Task: estimate the r2SCAN meta-GGA result for tetragonal GdPaMn4Si4 [P4/mmm, no. 123].
Answer: colour parameter L* 75, colour parameter a* -3, CIELAB b* 4 and chroma C* 5

Task: estimate the r2SCAN meta-GGA result for rhombohedral LaIr2PdAl4 [R-3m, no. 166].
Answer: colour parameter L* 78, colour parameter a* -2, CIELAB b* 5 and chroma C* 5

Q: What does r2SCAN meta-GGA give for tetragonal Rh4Zn3Ge [P4/mmm, no. 123]?
A: The colour parameter L* is 77, the colour parameter a* is -3, the CIELAB b* is 1 and the chroma C* is 3.

Q: What does r2SCAN meta-GGA give for Mg2Pd3In [P-3m1]?
A: The colour parameter L* is 81, the colour parameter a* is 4, the CIELAB b* is 20 and the chroma C* is 20.

Q: What does r2SCAN+rVV10 give for hexagonal BaTaSe3 [P6_3/mmc, no. 194]?
A: The colour parameter L* is 64, the colour parameter a* is 0.00, the CIELAB b* is 6 and the chroma C* is 6.

Q: What does r2SCAN meta-GGA give for tetragonal ScRh4Sn6 [I-42m, no. 121]?
A: The colour parameter L* is 76, the colour parameter a* is -3, the CIELAB b* is 0.00 and the chroma C* is 3.

Q: What does r2SCAN meta-GGA give for rhombohedral Mg4Ag2Ga [R-3m, no. 166]?
A: The colour parameter L* is 92, the colour parameter a* is -1, the CIELAB b* is 0.00 and the chroma C* is 1.

Task: estimate the r2SCAN meta-GGA result for cubic MgAl7 [Fm-3m, no. 225].
Answer: colour parameter L* 95, colour parameter a* -1, CIELAB b* 0.00 and chroma C* 2

Task: estimate the r2SCAN meta-GGA result for tetragonal LaNiPtGa2 [P4/nmm, no. 129].
Answer: colour parameter L* 78, colour parameter a* -2, CIELAB b* 6 and chroma C* 6

Task: estimate the r2SCAN meta-GGA result for tetragonal TaW4 [I4/m, no. 87].
Answer: colour parameter L* 79, colour parameter a* 2, CIELAB b* 3 and chroma C* 4

Task: estimate the r2SCAN meta-GGA result for cubic Sr2AgZn [Fm-3m, no. 225].
Answer: colour parameter L* 69, colour parameter a* 13, CIELAB b* -10 and chroma C* 16

Q: What does r2SCAN meta-GGA give for CaYAl4 [F-43m]?
A: The colour parameter L* is 82, the colour parameter a* is -7, the CIELAB b* is 1 and the chroma C* is 7.

Task: estimate the r2SCAN meta-GGA result for tetragonal Y2RhIr3P4 [P-4m2, no. 115].
Answer: colour parameter L* 72, colour parameter a* 0.00, CIELAB b* 3 and chroma C* 3

Task: estimate the r2SCAN meta-GGA result for rhombohedral Sc4Zn2InGa [R-3m, no. 166].
Answer: colour parameter L* 78, colour parameter a* 1, CIELAB b* 3 and chroma C* 3

Task: estimate the r2SCAN meta-GGA result for orthorhombic VMo2Cr3 [Cmmm, no. 65].
Answer: colour parameter L* 82, colour parameter a* 0.00, CIELAB b* 1 and chroma C* 1

Task: estimate the r2SCAN meta-GGA result for orthorhombic NiAu3Zn [Cmcm, no. 63].
Answer: colour parameter L* 82, colour parameter a* -3, CIELAB b* 1 and chroma C* 3

Task: estimate the r2SCAN meta-GGA result for ZrAl [P4/mmm].
Answer: colour parameter L* 75, colour parameter a* 2, CIELAB b* 1 and chroma C* 2

Task: estimate the r2SCAN meta-GGA result for ScSn5 [Cmmm].
Answer: colour parameter L* 89, colour parameter a* 0.00, CIELAB b* 2 and chroma C* 2

Task: estimate the r2SCAN meta-GGA result for monoclinic Zr3NbBi [C2/m, no. 12].
Answer: colour parameter L* 79, colour parameter a* 1, CIELAB b* 1 and chroma C* 1

Q: What does r2SCAN meta-GGA give for cubic Ni7Ge [Fm-3m, no. 225]?
A: The colour parameter L* is 83, the colour parameter a* is 0.00, the CIELAB b* is 1 and the chroma C* is 1.

Task: estimate the r2SCAN meta-GGA result for tetragonal MnFe2Ni [I4/mmm, no. 139].
Answer: colour parameter L* 81, colour parameter a* 2, CIELAB b* -3 and chroma C* 4

Task: estimate the r2SCAN meta-GGA result for orthorhombic Sr3Pd2Au2Ge4 [Immm, no. 71].
Answer: colour parameter L* 75, colour parameter a* -2, CIELAB b* 8 and chroma C* 8

Q: What does r2SCAN meta-GGA give for orthorhombic MgGa [Pmma, no. 51]?
A: The colour parameter L* is 92, the colour parameter a* is 2, the CIELAB b* is 9 and the chroma C* is 9.

Q: What does r2SCAN meta-GGA give for LaCo3Ge2 [P63/mmc]?
A: The colour parameter L* is 75, the colour parameter a* is 3, the CIELAB b* is 3 and the chroma C* is 4.

Q: What does r2SCAN meta-GGA give for Ti2PdIn [P4/mmm]?
A: The colour parameter L* is 76, the colour parameter a* is 3, the CIELAB b* is -1 and the chroma C* is 3.

Q: What does r2SCAN meta-GGA give for orthorhombic BaCu4Ge2 [Cmmm, no. 65]?
A: The colour parameter L* is 77, the colour parameter a* is -5, the CIELAB b* is 3 and the chroma C* is 6.

Task: estimate the r2SCAN meta-GGA result for tetragonal Pd5CuAg2 [I4/mmm, no. 139].
Answer: colour parameter L* 82, colour parameter a* 1, CIELAB b* 6 and chroma C* 6

Q: What does r2SCAN meta-GGA give for tetragonal Pd4PtSb2 [P4/mmm, no. 123]?
A: The colour parameter L* is 81, the colour parameter a* is 2, the CIELAB b* is 3 and the chroma C* is 3.

Q: What does r2SCAN meta-GGA give for Hf2NiPdCu2Al2 [P-4m2]?
A: The colour parameter L* is 71, the colour parameter a* is 7, the CIELAB b* is 6 and the chroma C* is 9.

Q: What does r2SCAN meta-GGA give for monoclinic Y4Ni2In5 [P2/m, no. 10]?
A: The colour parameter L* is 77, the colour parameter a* is 2, the CIELAB b* is 4 and the chroma C* is 5.

Task: estimate the r2SCAN meta-GGA result for ZrNiAs [Pnma].
Answer: colour parameter L* 75, colour parameter a* 0.00, CIELAB b* 1 and chroma C* 1

Task: estimate the r2SCAN meta-GGA result for ErPt3Al5 [Pnma].
Answer: colour parameter L* 79, colour parameter a* 4, CIELAB b* 10 and chroma C* 11